First-principles data

Q: What does r²SCAN give for TiSb (Cmcm)?
A: The mean Bader basin volume (Ti) is 12.7 Å³ and the mean Bader basin volume (Sb) is 28.0 Å³.

Q: What does r²SCAN give for Eu$_{3}$Pd$_{2}$ (R$\bar{3}$, #148)?
A: The mean Bader basin volume (Eu) is 24.7 Å³ and the mean Bader basin volume (Pd) is 32.0 Å³.

Q: What does r²SCAN give for Ta3InC (Cmcm)?
A: The mean Bader basin volume (Ta) is 16.1 Å³, the mean Bader basin volume (In) is 20.9 Å³ and the mean Bader basin volume (C) is 11.2 Å³.

Task: estimate the r²SCAN result for ScZrAsP (P4/mmm, #123).
Answer: mean Bader basin volume (Sc) 10.7 Å³, mean Bader basin volume (Zr) 14.0 Å³, mean Bader basin volume (As) 27.3 Å³ and mean Bader basin volume (P) 25.7 Å³